bare Ru(0001) versus hydroxylated monoclinic ZrO2(-111), with 4.5 bridging OH per nm², initial uptake of tricarbonyl(trimethylenemethane)ruthenium after the inhibitor acetic acid (100 Pa; a full layer wherever it stays), precursor at 10 Pa by transition-state theory on r2SCAN+rVV10 (no better than guessing on published processes) (remark: this method missed its lab check on sticking probabilities; first steps on ideal surfaces, not a film's selectivity; this approach missed its lab check on selectivity; uptake on Ru(0001) is rough; uptake on ZrO2 may be too low) → decadic logarithm of the uptake rate ratio r(Ru(0001))/r(ZrO₂) at 150 °C -7.1, decadic logarithm of the uptake rate ratio r(Ru(0001))/r(ZrO₂) at 250 °C -5.8, decadic logarithm of the uptake rate ratio r(Ru(0001))/r(ZrO₂) at 350 °C -4.9